Crystal  Symmetry  Functional  Remark  Enthalpy of mixing ΔH<sub>mix</sub> from the Amm2 end members PdPtNi<sub>4</sub>B<sub>2</sub> and CoPdNi<sub>4</sub>B<sub>2</sub> [meV atom⁻¹]
CoPd<sub>2</sub>PtNi<sub>8</sub>B<sub>4</sub>  Cm  HSE03  doubtful: it includes the strain energy of another functional's geometry  -11.87